Simulation summary

Crystal, Symmetry, System, Method, Mean distance from Ta to its 4 nearest neighbours [Å], Mean distance from Nb to its 4 nearest neighbours [Å]
monoclinic ordered Li0.5Na0.5Ta0.5Nb0.5Se3, "Cm, no. 8", superlattice period 1 + 1, DFT-r2SCAN, 2.409, 2.417